Simulation summary

crystal  system  theory  remark  result
AlN(0001) with three NH2 and one NH3 per four surface Al atoms  reaction Mo(cht)(CO)3 → Mo(cht)(CO)2* + CO (Mo(cht)(CO)3 = tricarbonyl(cycloheptatriene)molybdenum), 1.00 nm² supercell, gas pressure 10 Pa  transition-state theory on rev-vdW-DF2//r²SCAN+rVV10  not checked against measurements; the polar slab has an unscreened field  kB T² d ln k_des/dT for the gaseous product at 250 °C 0.10 eV; log10 of the rate coefficient for desorption of the gaseous product in s⁻¹ at 250 °C 12.7
amorphous SiO2 with 4.1 OH per 100 Å² of surface  reaction [C6H4N3]* + Hf(NMe2)4 → NMe2* + [C6H4N3]Hf(NMe2)3 (Hf(NMe2)4 = tetrakis(dimethylamido)hafnium) at a full inhibitor layer of benzotriazole (bound by benzotriazole + OH* → C6H4N3* + H2O; 2.1 per nm²), less one molecule per cell,, 1.45 nm² supercell, gas pressure 10 Pa  transition-state theory on optB88-vdW//r²SCAN+rVV10  not checked against measurements; one patch of a glass that a learned potential made; the reference layer relaxed to a lower form; the slab has a lower form; with estimated vibrations  kB T² d ln k_des/dT for the gaseous product at 250 °C 1.64 eV; log10 of the rate coefficient for desorption of the gaseous product in s⁻¹ at 250 °C 3.8
bare Ru(0001)  reaction C6H13S* + H2 → HexSH + H* at a full inhibitor layer of hexanethiol (bound by HexSH → C6H13S* + ½ H2; 5.7 per nm²), 1.57 nm² cell, gas at 10 Pa  transition-state theory on r²SCAN+rVV10  this method missed its lab check on layers' densities and losses  kB T² d ln k_des/dT for the gaseous product at 250 °C 1.28 eV; log10 A (s⁻¹) for desorption of the gaseous product at 250 °C 19.4; log10 of the rate coefficient for desorption of the gaseous product in s⁻¹ at 250 °C 7.1
amorphous Si3N4 with 4.3 NH2 and 4.3 NH per nm²  reaction N-H* + Si3H8 → N-SiH2(SiH3)* + SiH4, 1.16 nm² cell, gas at 10 Pa  transition-state theory on r²SCAN+rVV10  not checked against measurements; its edge-sharing tetrahedra may be unusually reactive; one patch of a glass that a learned potential made; other bonds change too; the slab has a lower form  kB T² d ln k_des/dT for the gaseous product at 250 °C 0.20 eV; log10 A (s⁻¹) for desorption of the gaseous product at 250 °C 14.7; log10 of the rate coefficient for desorption of the gaseous product in s⁻¹ at 250 °C 12.8